Simulation summary

CoNi3Si8 in Cmmm, +1.6% uniaxial strain along [010], other dimensions held / GFN1-xTB (tight binding) / energy relative to the unstrained cell 1.243 meV/atom / uniaxial stress, positive in tension 1.692 GPa
CSi in P3m1, -1.2% (10-10) biaxial strain / GFN1-xTB (tight binding) / energy relative to the unstrained cell 4.692 meV/atom / mean in-plane stress, positive in tension -5.623 GPa
Cd2MgO4Zn in Cmc21, -2.4% (010) biaxial strain / r2SCAN / energy relative to the unstrained cell 6.201 meV/atom / mean in-plane stress, positive in tension -2.841 GPa
Ag11CuSn4 in Pmm2, +1.2% (001) biaxial strain / PET-MAD-S 1.6 (machine-learned potential) / energy relative to the unstrained cell 1.466 meV/atom / mean in-plane stress, positive in tension 1.031 GPa
R8 Si in R-3, +1% biaxial strain in the (0001) plane / spline MEAM (force field) (remark: doubtful: this method may have relaxed the cell to another structure than the given one) / energy relative to the unstrained cell 2.403 meV/atom / mean in-plane stress, positive in tension 2.006 GPa
HfN4Si2 in Pm, [010] axis strained uniaxially by -1% / GFN1-xTB (tight binding) / energy relative to the unstrained cell 0.995 meV/atom / uniaxial stress, positive in tension -2.565 GPa
CoNiSi4 in C2/m, under +6.75% shear between [010] and [001] / GFN1-xTB (tight binding) / energy relative to the unstrained cell 6.917 meV/atom / shear stress 2.421 GPa
ZrSi2O6 in C222, +2% uniaxial strain along [100], other dimensions held / PBE / energy relative to the unstrained cell 2.979 meV/atom / uniaxial stress, positive in tension 3.053 GPa
CN4Ti2W3 in P3m1, -1.5% (0001) biaxial strain / PET-MAD-S 1.6 (machine-learned potential) / energy relative to the unstrained cell 8.541 meV/atom / mean in-plane stress, positive in tension -9.284 GPa
Fe2CoAu in P4/mmm, -3% biaxial strain in the (110) plane / SevenNet-l3i5 (machine-learned potential) (remark: doubtful: it relaxed to a cell whose proportions differ from the given one's by over 8%) / energy relative to the unstrained cell 20.58 meV/atom / mean in-plane stress, positive in tension -8.298 GPa
Rb2ScAgBr6 in Fm-3m, +3% biaxial strain in the (111) plane / PET-OMat-S (machine-learned potential) / energy relative to the unstrained cell 5.547 meV/atom / mean in-plane stress, positive in tension 0.835 GPa
ordered Hg0.5Zn0.5S in P3m1, [11-20] axis strained uniaxially by +2% / Stillinger-Weber (force field) / energy relative to the unstrained cell 2.371 meV/atom / uniaxial stress, positive in tension 1.702 GPa
TiZnGa2 in P4/mmm, +1.5% uniaxial strain along [001], other dimensions held / PET-OMat-S (machine-learned potential) / energy relative to the unstrained cell 1.853 meV/atom / uniaxial stress, positive in tension 2.583 GPa
beta-O7Si2Y2 in C2/m, +0.75% (100) biaxial strain / PET-OMat-S (machine-learned potential) / energy relative to the unstrained cell 0.909 meV/atom / mean in-plane stress, positive in tension 1.446 GPa
Co2InNi in I4/mmm, -1.2% (001) biaxial strain / PET-OMat-S (machine-learned potential) / energy relative to the unstrained cell 2.109 meV/atom / mean in-plane stress, positive in tension -2.166 GPa
AsGaInP in P-4m2, -1.2% (110) biaxial strain / PBE / energy relative to the unstrained cell 2.202 meV/atom / mean in-plane stress, positive in tension -1.192 GPa
O4SiTi in Cmmm, -2.25% (010) biaxial strain / PET-OMat-S (machine-learned potential) / energy relative to the unstrained cell 23.10 meV/atom / mean in-plane stress, positive in tension -18.42 GPa
Au4Ag5Sn3 in P3m1, +2.4% biaxial strain in the (0001) plane, other dimensions held / PBEsol (remark: doubtful) / energy relative to the unstrained cell 14.48 meV/atom
wurtzite AlAs in P63mc, +1.5% biaxial strain in the (0001) plane / PBE / energy relative to the unstrained cell 4.951 meV/atom / mean in-plane stress, positive in tension 2.207 GPa
Ta2W3MoN6 in P3m1, +3% biaxial strain in the (11-20) plane, other dimensions held / PET-OMat-S (machine-learned potential) / energy relative to the unstrained cell 41.60 meV/atom / mean in-plane stress, positive in tension 16.98 GPa
BCNbV in R3m, [0001] axis strained uniaxially by +2% / PET-MAD-S 1.6 (machine-learned potential) / energy relative to the unstrained cell 5.075 meV/atom / uniaxial stress, positive in tension 7.673 GPa
MgNbO6Ta in P-421m, -1.5% (100) biaxial strain / SevenNet-l3i5+D3(BJ) (machine-learned potential) / energy relative to the unstrained cell 3.947 meV/atom / mean in-plane stress, positive in tension -3.618 GPa
Ag2As2Ce in P-3m1, -1% (10-10) biaxial strain / PBE / energy relative to the unstrained cell 2.018 meV/atom / mean in-plane stress, positive in tension -1.350 GPa
SiGe7 in P-43m, +1.6% biaxial strain in the (111) plane, other dimensions held / GFN1-xTB (tight binding) / energy relative to the unstrained cell 5.884 meV/atom / mean in-plane stress, positive in tension 2.314 GPa
Na6SnWO8 in P2, -1.2% biaxial strain in the (001) plane / PBEsol / energy relative to the unstrained cell 2.092 meV/atom / mean in-plane stress, positive in tension -2.327 GPa
CdO6Sn2Zn in R3, under +3% shear between [11-20] and [0001] / MACE-MPA-0 (machine-learned potential) / energy relative to the unstrained cell 0.627 meV/atom / shear stress 0.528 GPa
GeO7SiY2 in Cm, [001] axis strained uniaxially by -1.5% / SevenNet-0 (machine-learned potential) / energy relative to the unstrained cell 0.965 meV/atom / uniaxial stress, positive in tension -1.445 GPa
wurtzite CdTe, [1-100] axis strained uniaxially by +1.5% / PET-OMat-S+D3(BJ) (machine-learned potential) / energy relative to the unstrained cell 0.830 meV/atom / uniaxial stress, positive in tension 0.512 GPa
Co2Pd in P-3m1, -3% (0001) biaxial strain / MEAM (force field) / energy relative to the unstrained cell 27.91 meV/atom / mean in-plane stress, positive in tension -12.92 GPa
AsBiF2N2 in C2/c, under +1.5% shear between [001] and [010] / PBE+D3(BJ) / energy relative to the unstrained cell 0.166 meV/atom / shear stress 0.210 GPa
AgAuSn in I4/mmm, [110] axis strained uniaxially by +1.5% / MACE-MPA-0 (machine-learned potential) / energy relative to the unstrained cell 0.877 meV/atom / uniaxial stress, positive in tension 0.865 GPa
GeSe, freestanding sheet, uniaxial Δa/a0 = +2.4%, with a the shortest lattice vector / PBEsol / energy relative to the unstrained cell 2.905 meV/atom / uniaxial stress, positive in tension 1.041 N/m